cubic PtAl₂ (Fm3̄m, #225), migration of the P interstitial, resting state P_Pt plus kicked-out Pt, rate-limiting saddle of three-dimensional migration, CN = 4 Al + 3 Pt, off-lattice host Al by r²SCAN -> d_min(P-Al) 2.30 angstrom, d_min(P-Pt) 2.36 angstrom, d(P–V_Al) with the vacancy at the nearest ideal Al site 1.23 angstrom